First-principles data

GeSi2 (P-3m1), Ga substituting for Ge, 1 in 8; DFT-PBE; lattice parameter along the a axis: 3.935 Å; lattice parameter c: 9.664 Å; ⟨d_NN⟩ (dopant site, 4-fold coordination): 2.438 Å; atomic volume change ΔΩ/Ω_0: 0.243 %